Simulation summary

## monoclinic hafnium oxide, H interstitial next to a F-for-O substitution, O site surrounded by 3 Hf atoms averaging 2.08 Å away, m_tot(q = 0) = 0 μB, m_tot(q = -1) = 1 μB
HISS results
remark: one charge is never the lowest (negative U); the host also self-traps holes; such values missed their lab check
vertical photoluminescence energy for hole capture at charge -1: 5.28 eV